Task: estimate the r2SCAN result for Mg2Ge2P3As (Pm) (-3% uniaxial strain along [001], other dimensions held).
Answer: strain-induced change in total energy 7.237 meV/atom and uniaxial tensile stress (negative in compression) -3.422 GPa

Q: What does GLLB-SC give for O3SnZr (Amm2, #38) (under biaxial strain of +1% in the (010) plane, other dimensions fixed)?
A: The direction-averaged hole mass mh (harmonic mean) is 0.712 m0.

Q: What does PBEsol give for LaYO3 (P2/c)?
A: The ρ is 6.284 g cm⁻³, the mean nearest-neighbour distance is 2.277 Å, the cell parameter a is 5.891 Å, the b-axis length is 7.521 Å, the lattice constant c is 6.581 Å and the lattice angle β of the conventional cell is 90.95 deg.

Q: What does r2SCAN give for Fe2Pt2Ni3 (Cmmm) (+1% uniaxial strain along [100])?
A: The D(E) averaged from about 0.2 eV below to about 0.2 eV above EF is 0.723 states/eV per atom, the degree of spin polarisation around EF is -61.42 % and the highest spin magnetic moment among all atomic sites is 2.919 μB.

Q: What does LMBJ give for As5S3SbSe6 (Cm, #8) ([100] axis strained uniaxially by -1.5%)?
A: The calculated VBM–CBM gap is 0.79 eV.

Q: What does Stillinger-Weber (force field) give for ordered HgSe0.5Te0.5 (P-4m2, #115)?
A: The atomic volume is 30.8 Å^3/atom.

Q: What does Stillinger-Weber (force field) give for CdSSeZn (P6_3mc, #186) ((10-10) plane strained biaxially by -2%)?
A: The strain-induced change in total energy is 8.198 meV/atom and the average in-plane stress (tensile positive) is -2.792 GPa.

Q: What does LAK give for Li3NbS3Se (R3m, #160)?
A: The calculated VBM–CBM gap is 3.14 eV.